Computed values

At the optB88-vdW level, Zn2BiSbO6 (space group R-3) shows a calculated largest eigenvalue gap in the neighborhood of the Fermi level of 2.209 eV and a calculated energy gap between occupied and unoccupied states of 2.209 eV.

According to r²SCAN, VCoSi (space group R-3m) (remark: doubtful: the gap is so narrow that the bands may be inverted) has an orientationally averaged effective hole mass (harmonic average) of 1.274 m0.